{"compound": "diamond-cubic germanium", "space_group": "Fd-3m", "system": "C on a lattice site adjacent to N on a lattice site, at the measured lattice, charge 0, spin 1/2, about C3v symmetry, nucleus: Ge with 4 Ge at 2.44 to 2.45 Å, 6.4 Å from the atom with the most spin, mean of 3 alike", "method": "r²SCAN on HSE06 geometries", "remark": "the isotropic part lacks core polarization", "isotropic hyperfine coupling A_iso of the ⁷³Ge nucleus [MHz]": -2.17, "uniaxial part (A∥ − A_iso)/2 of the Ge-73 hyperfine tensor [MHz]": -0.55}